| formula | symmetry | functional | inverse screening length [Å⁻¹] |
|---|---|---|---|
| trigonal YSc$_2$N$_3$ | P$\bar{3}$m1, #164 | a fit to the RPA's screening (on r²SCAN's bands) | 1.44 |
| orthorhombic Sc$_2$TiO$_5$ | Cmc2$_1$, #36 | a fit to the RPA's screening (on r²SCAN's bands) | 1.39 |
| trigonal La$_2$H$_4$Se | P$\bar{3}$m1, #164 | a fit to the RPA's screening (on r²SCAN's bands) | 1.29 |
| CaFe2O4-type SrY$_2$O$_4$ | - | a fit to the RPA's screening (on r²SCAN's bands) | 1.42 |
| cubic Mg$_3$ZnTe$_4$ | P$\bar{4}$3m, #215 | a fit to the RPA's screening (on r²SCAN's bands) | 1.11 |
| monoclinic Ba$_2$SiS$_4$ | P2$_1$/m, #11 | a fit to the RPA's screening (on r²SCAN's bands) | 1.25 |
| monoclinic Bi$_2$Ga$_4$S$_9$ | P2$_1$/m, #11 | a fit to the RPA's screening (on r²SCAN's bands) | 1.26 |
| monoclinic InAl$_2$P$_3$ | Cc, #9 | a fit to the RPA's screening (on r²SCAN's bands) | 1.20 |